Calculated properties

| crystal | symmetry | case | functional | remark | defect formation energy [eV] |
|---|---|---|---|---|---|
| orthorhombic InAl5Sb6 | C222 | neutral Al_{i}, pure-element reservoirs, 24-atom supercell | TPSS | doubtful: it includes the strain energy of another functional's geometry | 2.41 |